First-principles data

Formula & Case & Functional & Remark & Result \\
\hline
amorphous indium zinc oxide with an atomic In:Zn ratio of 1:2 & O atom (bonded to 3 In and 1 Zn at 2.01 to 2.23 Å), no defects, quench #5 & LAK on r²SCAN geometries & such values missed their lab check; a learned potential made the glass & C_Q(¹⁷O) 2.00 MHz \\
non-crystalline In–Ga–Zn oxide with [In]:[Ga]:[Zn] = 2:3:1 & O atom (bonded to 1 In and 2 Ga at 1.82 to 2.32 Å), no defects, quench #5 & r²SCAN with semicore states & such values missed their lab check; a learned potential made the glass & C_Q(¹⁷O) 5.65 MHz \\
amorphous form of Ga2O3 & O atom (neighbours Ga at 1.86 Å (which has 4 O), Ga at 1.88 Å (4 O), Ga at 1.91 Å (4 O); 3.26 Å from the defect) at an O vacancy holding one H (charge +1; as H on metal; the missing O was bonded to 3 Ga; nearest metals Ga at 1.9 Å, Ga at 2.1 Å, Ga at 2.1 Å, Ga at 3.0 Å and Ga at 3.2 Å) & LAK on r²SCAN geometries & such values missed their lab check; a learned potential made the glass & C_Q(¹⁷O) 5.77 MHz; electric field gradient asymmetry parameter 0.37 \\
amorphous indium gallium oxide with an atomic In:Ga ratio of 3:1 & O atom (bonded to 4 In; 3.05 Å from the defect) at an O vacancy with one H 2.3 Å away (charge -1; as H on metal; the missing O was bonded to 3 In; the metals nearest to the vacant site are In at 1.3 Å, In at 2.0 Å, In at 2.5 Å, In at 3.7 Å and In at 3.8 Å) & LAK on r²SCAN geometries & such values missed their lab check; a learned potential made the glass; the structure isn't a minimum in HSE06; it may ionize in a larger cell; metals trap two of the electrons, and in HSE06 such forms are almost never as stable as charge +1 & C_Q(¹⁷O) 2.56 MHz \\
amorphous indium gallium oxide with an atomic In:Ga ratio of 1:5 & O atom (bonded to 3 Ga at 1.86 to 1.89 Å), no defects, quench #5 & LAK on r²SCAN geometries & such values missed their lab check; a learned potential made the glass & C_Q(¹⁷O) 5.15 MHz \\
non-crystalline In–Ga–Zn oxide with [In]:[Ga]:[Zn] = 4:2:3 & O atom (bonded to 3 In and 1 Zn; 2.67 Å from the defect) at an O vacancy with one H 3.4 Å away (charge -1; as H on metal; the missing O was bonded to 1 In, 1 Ga and 2 Zn; the metals nearest to the vacant site are In at 1.4 Å, In at 2.1 Å, In at 2.1 Å, Zn at 3.0 Å and Ga at 3.4 Å) & r2SCAN & such values missed their lab check; a learned potential made the glass; metals trap two of the electrons, and in HSE06 such forms are almost never as stable as charge +1 & C_Q(¹⁷O) 3.04 MHz; electric field gradient asymmetry parameter 0.18 \\
amorphous gallium zinc oxide with an atomic Ga:Zn ratio of 1:2 & O atom (bonded to 3 Ga; 2.93 Å from the defect) at an O vacancy holding one H (charge -1; as H on metal; the missing O was bonded to 1 Ga and 3 Zn; nearest metals Ga at 1.7 Å, Zn at 1.9 Å, Zn at 2.1 Å, Zn at 2.3 Å and Ga at 3.5 Å) & HSE06 on r²SCAN geometries & such values missed their lab check; a learned potential made the glass; metals trap two of the electrons, and in HSE06 such forms are almost never as stable as charge +1 & C_Q(¹⁷O) 5.95 MHz \\
non-crystalline In–Ga–Zn oxide with [In]:[Ga]:[Zn] = 1:2:1 & O atom (bonded to 1 In and 2 Ga; 3.34 Å from the defect) at an O vacancy (charge +2; the missing O was bonded to 1 In, 1 Ga and 1 Zn; nearest metals Zn at 2.5 Å, In at 2.8 Å, Ga at 2.9 Å, Ga at 3.2 Å and Zn at 3.3 Å) & LAK on r²SCAN geometries & such values missed their lab check; a learned potential made the glass & C_Q(¹⁷O) 4.86 MHz \\
amorphous form of In2O3 & O atom (bonded to 4 In; to 3 In without the defect; 3.31 Å from the defect) at interstitial H (charge -1; as a hydroxyl; nearest metals In at 2.3 Å, In at 2.6 Å, In at 2.7 Å, In at 2.9 Å and In at 3.0 Å) & HSE06 on r²SCAN geometries & such values missed their lab check; a learned potential made the glass; metals trap two of the electrons, and in HSE06 such forms are almost never as stable as charge +1; includes a lasting rearrangement of the glass; the sign means little, as η is near 1 & C_Q(¹⁷O) 3.01 MHz \\
amorphous indium gallium oxide with an atomic In:Ga ratio of 1:1 & O atom (bonded to 2 In and 2 Ga at 1.94 to 2.25 Å), no defects, quench #8 & r²SCAN with semicore states & such values missed their lab check; a learned potential made the glass; the sign means little, as η is near 1 & C_Q(¹⁷O) 2.49 MHz \\
amorphous gallium zinc oxide with an atomic Ga:Zn ratio of 5:1 & O atom (bonded to 3 Ga; 3.55 Å from the defect) at an O vacancy (charge +2; the missing O was bonded to 3 Ga; nearest metals Ga at 2.2 Å, Ga at 2.3 Å, Ga at 2.4 Å, Ga at 2.9 Å and Ga at 3.3 Å) & HSE06 on r²SCAN geometries & such values missed their lab check; a learned potential made the glass & C_Q(¹⁷O) 6.59 MHz \\
amorphous indium gallium oxide with an atomic In:Ga ratio of 2:1 & O atom (bonded to 3 In and 1 Ga at 1.86 to 2.50 Å), no defects, quench #4 & LAK on r²SCAN geometries & such values missed their lab check; a learned potential made the glass & C_Q(¹⁷O) -3.09 MHz \\